Crystal  Case  Functional  Remark  Fermi contact hyperfine constant of ⁷⁵As [MHz]  Axial component T of the As-75 hyperfine tensor (A∥ = a_iso + 2T) [MHz]
gallium monoarsenide  Ir_Ga defect, charge +1, spin 1/2, about C3v symmetry, nucleus: As with 1 Ir at 2.40 Å and 3 Ga at 2.48 Å, 2.4 Å from the atom with the most spin  r2SCAN on HSE06 geometries  sensitive to the k-mesh; rough, as it's sensitive to the k-mesh; the isotropic part lacks core polarization; in a test radical the isotropic part was over 25% off the all-electron value  181  46.9